First-principles data

Calculations on the (100) surface of HgCd₄S₄Te in Imm2 (4.2 Å thick film) with r2SCAN yield a surface energy σ of 0.3 J/m2.
With r2SCAN, we obtain for Zr2Ti2As4TeSe3 in C2 a density of states within about 0.4 eV of the Fermi energy of 0.233 states/eV per atom and an energy of mixing ΔE_mix (reference states: ZrTiAs₂Te₂ and ZrTiAs₂Se₂, both in space group Imm2) of 15.91 meV/atom.